r2SCAN meta-GGA gives Nb3SeS3 (P6_3/m) a volume of 20.6 Å³/atom.

r2SCAN meta-GGA gives a (100)-oriented surface of strontium magnesium oxide (SrMgO2) (Pnma) a surface energy of 1.17 J/m2.